Simulation summary

Mo3B4 (space group Immm, no. 71) was studied in SevenNet-0 (machine-learned potential), where its volume per atom equals 10 Å³ per atom. Within DFT-r2SCAN, a (110) slab of CsCl-type AlY (t_film = 5.0 Å) is found to have a workfunction of 3.1 eV.